Simulation summary

Task: estimate the HSE06 with spin–orbit coupling result for electrons in the conduction band of Hf2 O9 P2 (space group Cmce, #64).
Answer: Seebeck coefficient at 600 K and a carrier concentration of 1e+18 cm⁻³ -740 μV K⁻¹, Seebeck coefficient at 600 K and a carrier concentration of 1e+19 cm⁻³ -541 μV K⁻¹, Seebeck coefficient at 600 K and a carrier concentration of 1e+20 cm⁻³ -343 μV K⁻¹ and Seebeck coefficient at 600 K and a carrier concentration of 1e+21 cm⁻³ -143 μV K⁻¹

Task: estimate the r2SCAN with spin–orbit coupling result for holes in Ba1 Bi2 Se4 (space group Cmcm, #63) (remark: The undoped crystal's own electrons and holes change the coefficient by 10 μV/K or more up to 10¹⁸ per cm³ at 300 K, up to 10¹⁹ at 600 K and up to 10²⁰ at 900 K, and the second set's often at heavier doping and lower temperature too. Those values, of which some even have their sign reversed, hang on the gap, and on giving electrons and holes the same relaxation time. r2SCAN usually makes a gap too narrow. HSE06 gives these bands a gap of 0.38 eV).
Answer: Seebeck coefficient at 600 K and a carrier concentration of 1e+18 cm⁻³ -106 μV K⁻¹, Seebeck coefficient at 600 K and a carrier concentration of 1e+19 cm⁻³ 286 μV K⁻¹, Seebeck coefficient at 600 K and a carrier concentration of 1e+20 cm⁻³ 294 μV K⁻¹ and Seebeck coefficient at 600 K and a carrier concentration of 1e+21 cm⁻³ 119 μV K⁻¹

Task: estimate the HSE06 with spin–orbit coupling result for holes in Mg2 O7 Ta2 (space group P1̄, #2).
Answer: Seebeck coefficient at 600 K and a carrier concentration of 1e+18 cm⁻³ 788 μV K⁻¹, Seebeck coefficient at 600 K and a carrier concentration of 1e+19 cm⁻³ 590 μV K⁻¹, Seebeck coefficient at 600 K and a carrier concentration of 1e+20 cm⁻³ 393 μV K⁻¹ and Seebeck coefficient at 600 K and a carrier concentration of 1e+21 cm⁻³ 203 μV K⁻¹

Q: What does HSE06 with spin–orbit coupling give for holes in S2 Se1 Sr3 (space group P3̄m1, #164)?
A: The Seebeck coefficient at 600 K and a carrier concentration of 1e+18 cm⁻³ is 599 μV K⁻¹, the Seebeck coefficient at 600 K and a carrier concentration of 1e+19 cm⁻³ is 403 μV K⁻¹, the Seebeck coefficient at 600 K and a carrier concentration of 1e+20 cm⁻³ is 221 μV K⁻¹ and the Seebeck coefficient at 600 K and a carrier concentration of 1e+21 cm⁻³ is 85 μV K⁻¹.

Task: estimate the HSE06 with spin–orbit coupling result for holes in As1 Mg1 Na1 (space group P4/nmm, #129).
Answer: Seebeck coefficient at 600 K and a carrier concentration of 1e+18 cm⁻³ 674 μV K⁻¹, Seebeck coefficient at 600 K and a carrier concentration of 1e+19 cm⁻³ 477 μV K⁻¹, Seebeck coefficient at 600 K and a carrier concentration of 1e+20 cm⁻³ 286 μV K⁻¹ and Seebeck coefficient at 600 K and a carrier concentration of 1e+21 cm⁻³ 118 μV K⁻¹

Q: What does HSE06 with spin–orbit coupling give for holes in Ag1 Cu2 Se4 V1 (space group P4̄2m, #111)?
A: The Seebeck coefficient at 600 K and a carrier concentration of 1e+18 cm⁻³ is 645 μV K⁻¹, the Seebeck coefficient at 600 K and a carrier concentration of 1e+19 cm⁻³ is 448 μV K⁻¹, the Seebeck coefficient at 600 K and a carrier concentration of 1e+20 cm⁻³ is 258 μV K⁻¹ and the Seebeck coefficient at 600 K and a carrier concentration of 1e+21 cm⁻³ is 95 μV K⁻¹.

Task: estimate the r2SCAN with spin–orbit coupling result for electrons in the conduction band of Ga2 P1 Sb1 (space group P4̄m2, #115) (remark: The undoped crystal's own electrons and holes change the coefficient by 10 μV/K or more up to 10¹⁸ per cm³ at 600 K and up to 10¹⁹ at 900 K, and the second set's often at heavier doping and lower temperature too. Those values hang on the gap, and on giving electrons and holes the same relaxation time. r2SCAN usually makes a gap too narrow. HSE06 gives these bands a gap of 0.68 eV).
Answer: Seebeck coefficient at 600 K and a carrier concentration of 1e+18 cm⁻³ -392 μV K⁻¹, Seebeck coefficient at 600 K and a carrier concentration of 1e+19 cm⁻³ -246 μV K⁻¹ and Seebeck coefficient at 600 K and a carrier concentration of 1e+20 cm⁻³ -112 μV K⁻¹

Task: estimate the r2SCAN with spin–orbit coupling result for electrons in the conduction band of Al2 O4 Sr1 (space group Ama2, #40).
Answer: Seebeck coefficient at 600 K and a carrier concentration of 1e+18 cm⁻³ -483 μV K⁻¹, Seebeck coefficient at 600 K and a carrier concentration of 1e+19 cm⁻³ -288 μV K⁻¹ and Seebeck coefficient at 600 K and a carrier concentration of 1e+20 cm⁻³ -116 μV K⁻¹

Task: estimate the r2SCAN with spin–orbit coupling result for electrons in Sr3Rh8B6 (space group Fmmm) (remark: The undoped crystal's own electrons and holes change the coefficient by 10 μV/K or more up to 10²¹ per cm³ at 300 K, up to 10²¹ at 600 K and up to 10²¹ at 900 K, and the second set's often at heavier doping and lower temperature too. Those values, of which some even have their sign reversed, hang on the overlap, and on giving electrons and holes the same relaxation time. r2SCAN can close a real gap. HSE06 gives these bands no gap).
Answer: Seebeck coefficient at 600 K and a carrier concentration of 1e+18 cm⁻³ 2 μV K⁻¹, Seebeck coefficient at 600 K and a carrier concentration of 1e+19 cm⁻³ 2 μV K⁻¹, Seebeck coefficient at 600 K and a carrier concentration of 1e+20 cm⁻³ 3 μV K⁻¹ and Seebeck coefficient at 600 K and a carrier concentration of 1e+21 cm⁻³ 7 μV K⁻¹

Task: estimate the r2SCAN with spin–orbit coupling result for electrons in the conduction band of N2 S2 Sn1 (space group C2/m, #12).
Answer: Seebeck coefficient at 600 K and a carrier concentration of 1e+18 cm⁻³ -662 μV K⁻¹, Seebeck coefficient at 600 K and a carrier concentration of 1e+19 cm⁻³ -463 μV K⁻¹, Seebeck coefficient at 600 K and a carrier concentration of 1e+20 cm⁻³ -265 μV K⁻¹ and Seebeck coefficient at 600 K and a carrier concentration of 1e+21 cm⁻³ -79 μV K⁻¹

Task: estimate the r2SCAN with spin–orbit coupling result for holes in Ba3 F3 N1 (space group P2₁/m, #11) (remark: The undoped crystal's own electrons and holes change the coefficient by 10 μV/K or more up to 10¹⁸ per cm³ at 900 K, and the second set's often at heavier doping and lower temperature too. Those values hang on the gap, and on giving electrons and holes the same relaxation time. r2SCAN usually makes a gap too narrow. HSE06 gives these bands a gap of 2.27 eV).
Answer: Seebeck coefficient at 600 K and a carrier concentration of 1e+18 cm⁻³ 782 μV K⁻¹, Seebeck coefficient at 600 K and a carrier concentration of 1e+19 cm⁻³ 584 μV K⁻¹, Seebeck coefficient at 600 K and a carrier concentration of 1e+20 cm⁻³ 386 μV K⁻¹ and Seebeck coefficient at 600 K and a carrier concentration of 1e+21 cm⁻³ 187 μV K⁻¹

Task: estimate the HSE06 with spin–orbit coupling result for electrons in the conduction band of Na1 O1 Rb1 (space group P4/nmm, #129).
Answer: Seebeck coefficient at 600 K and a carrier concentration of 1e+18 cm⁻³ -446 μV K⁻¹, Seebeck coefficient at 600 K and a carrier concentration of 1e+19 cm⁻³ -252 μV K⁻¹ and Seebeck coefficient at 600 K and a carrier concentration of 1e+20 cm⁻³ -93 μV K⁻¹

Task: estimate the r2SCAN with spin–orbit coupling result for electrons in the conduction band of As3 In1 O9 (space group Cc, #9).
Answer: Seebeck coefficient at 600 K and a carrier concentration of 1e+18 cm⁻³ -488 μV K⁻¹, Seebeck coefficient at 600 K and a carrier concentration of 1e+19 cm⁻³ -293 μV K⁻¹ and Seebeck coefficient at 600 K and a carrier concentration of 1e+20 cm⁻³ -120 μV K⁻¹

Q: What does r2SCAN with spin–orbit coupling give for holes in La2 O11 Ti4 (space group C2/c, #15)?
A: The Seebeck coefficient at 600 K and a carrier concentration of 1e+18 cm⁻³ is 788 μV K⁻¹, the Seebeck coefficient at 600 K and a carrier concentration of 1e+19 cm⁻³ is 590 μV K⁻¹, the Seebeck coefficient at 600 K and a carrier concentration of 1e+20 cm⁻³ is 392 μV K⁻¹ and the Seebeck coefficient at 600 K and a carrier concentration of 1e+21 cm⁻³ is 194 μV K⁻¹.

Q: What does r2SCAN with spin–orbit coupling give for electrons in PdGeS (space group Pca21) (remark: The undoped crystal's own electrons and holes change the coefficient by 10 μV/K or more up to 10¹⁹ per cm³ at 600 K and up to 10²⁰ at 900 K, and the second set's often at heavier doping and lower temperature too. Those values hang on the gap, and on giving electrons and holes the same relaxation time. r2SCAN usually makes a gap too narrow. HSE06 gives these bands a gap of 0.46 eV)?
A: The Seebeck coefficient at 600 K and a carrier concentration of 1e+18 cm⁻³ is -163 μV K⁻¹, the Seebeck coefficient at 600 K and a carrier concentration of 1e+19 cm⁻³ is -255 μV K⁻¹, the Seebeck coefficient at 600 K and a carrier concentration of 1e+20 cm⁻³ is -141 μV K⁻¹ and the Seebeck coefficient at 600 K and a carrier concentration of 1e+21 cm⁻³ is -70 μV K⁻¹.

Task: estimate the r2SCAN with spin–orbit coupling result for electrons in the conduction band of I3 O9 Sc1 (space group R3̄, #148).
Answer: Seebeck coefficient at 600 K and a carrier concentration of 1e+18 cm⁻³ -757 μV K⁻¹, Seebeck coefficient at 600 K and a carrier concentration of 1e+19 cm⁻³ -559 μV K⁻¹, Seebeck coefficient at 600 K and a carrier concentration of 1e+20 cm⁻³ -360 μV K⁻¹ and Seebeck coefficient at 600 K and a carrier concentration of 1e+21 cm⁻³ -160 μV K⁻¹